First-principles data

Task: estimate the GGA-PBEsol result for Zr2NiPd (Pmc21, #26).
Answer: density of states within about 0.2 eV of the Fermi level 0.898 states/eV per atom

Task: estimate the GGA-PBEsol result for Cd4La3CePd8 (R-3m, #166).
Answer: formation energy -0.61 eV per atom

Q: What does r²SCAN give for Sc2PdNi3Al2 (P3m1, #156)?
A: The density is 5.873 g/cm³, the mean distance to the nearest neighbour is 2.504 Å, the lattice constant a is 4.105 Å, the lattice constant c is 8.263 Å and the mean distance from the Sc site to its 14 nearest neighbours is 2.916 Å.

Task: estimate the GGA-PBEsol result for Y2CuAgSe4 (Pm) (+1.2% biaxial strain in the (001) plane).
Answer: calculated smallest direct gap 1.254 eV